At the LDA level, BiPTe₂S₄ in P1 shows a conduction-band effective mass of 1.50 m0.

At the r2SCAN level, SrPtH4 in Immm (+3.38% shear strain between [001] and [100]) shows a conduction-band effective mass of 0.30 m0.

At the optB88-vdW level, InGaS3 in R3m (remark: doubtful: the gap is so narrow that the bands may be inverted) shows a conduction-band effective mass of 0.23 m0.

According to PBEsol+D3, MgCd₅S₆ in C222 has a conduction-band effective mass of 0.15 m0.

At the PBEsol level, yttrium sesquisulfide in Fddd (-2% biaxial strain in the (001) plane) shows a conduction-band effective mass of 0.40 m0.

According to r2SCAN+D3(BJ), C₆H₈F₄Hg₂N₂ in P1̄ (remark: doubtful: two programs disagree under rVV10) has a conduction-band effective mass of 1.35 m0.

According to MGGAC, carbon disulphide in P4₂/mnm (at 1.5 GPa) has a conduction-band effective mass of 1.01 m0.

According to PBEsol, KVCl₆ in F4̄3m (-1% uniaxial strain along [111]) (remark: doubtful) has a conduction-band effective mass of 1.51 m0.

According to PBEsol, SrCaNI in R3̄m has a conduction-band effective mass of 0.50 m0.

At the PBEsol level, Ba₄AgAuO₆ in Cmcm (at 5 GPa) shows a conduction-band effective mass of 0.95 m0.

According to r2SCAN, MgCd₇S₄Se₄ in P3m1 has a conduction-band effective mass of 0.14 m0.

At the LDA level, germyl chloride in Cmc2₁ (+2% biaxial strain in the (001) plane) shows a conduction-band effective mass of 0.57 m0.